Simulation summary

β-phase Si₃N₄ (0001) surface functionalized with NH₂ at 6.0 groups/nm² and NH at 6.0 groups/nm², etch step (*N)SnF3 + HF(g) + H2O(g) → *NH + H2O(g) + SnF4(g) (HF breaking the last Sn-N back bond, with H2O as the proton's relay; once the site has reacted with 2 HF; Sn in place of the reacting Si atom; the site also has a dative bond to *NH; the site also has a dative bond to *NH2), A_cell = 1.50 nm² | rev-vdW-DF2//r²SCAN+rVV10 (remark: not checked against measurements; a proton is already shared or passed in the adsorbed state) | total adsorption energy of the two co-adsorbed reactants (negative for exothermic adsorption): -1.46 eV
α-cristobalite SiO₂(101) surface with 4.9 Si-CH₃ groups per nm², etch step (*O)3Si(CH3) + HF(g) + NH3(g) → (*O)2SiF(CH3) + *OH + NH3(g) (HF breaking the Si-O back bond, with NH3 as the proton's relay), A_cell = 1.63 nm² | HSE06-D3(BJ)//r²SCAN+rVV10 with a ωB97M-V cluster correction (remark: not checked against measurements) | total adsorption energy of the two co-adsorbed reactants (negative for exothermic adsorption): -0.90 eV | E_rxn (non-interacting products minus non-interacting reactants): 0.08 eV | E(adsorbed products) − E(separated reactants): -0.08 eV